Simulation summary

We ran HSEsol on LaSbS2Br2 (P21/c) and found that its lattice constant a is 8.725 Å, its lattice constant b is 9.162 Å, its lattice constant c is 17.245 Å and its cell angle β is 104.05 degrees.
When C15 LaRu₂ is calculated with GGA-PBEsol, the formation energy is -0.1 eV per atom.